Calculated properties

When the etch step (*Si)Si(OH)3 + H2O(g) + NH3(g) → *SiH + NH3(g) + Si(OH)4(g) (H2O breaking the last Si-Si back bond, with NH3 as the proton's relay; once the site has reacted with 2 H2O) on H-terminated Si(111) (one H per surface Si atom) (simulation cell of 1.15 nm²) is calculated with rev-vdW-DF2//r2SCAN+rVV10 (remark: not checked against measurements), the co-adsorption energy of both molecules before reaction (negative if bound) is -1.05 eV. When the etch step (*O)3Si(OH) + H2O(g) + NH3(g) → (*O)2Si(OH)2 + *OH + NH3(g) (H2O breaking the Si-O back bond, with NH3 as the proton's relay) on α-cristobalite SiO2(101) with 4.9 single silanols per nm² (1.63 nm² cell) is calculated with r2SCAN+rVV10 (remark: not checked against measurements), the co-adsorption energy of both molecules before reaction (negative if bound) is -1.36 eV, the reaction energy (from the separated reactants to the separated products) is 0.11 eV, the reaction energy (from the separated reactants to the separated products, at the best site found) is -0.16 eV and the reaction energy (from the separated reactants to the adsorbed products, before desorption) is -0.60 eV.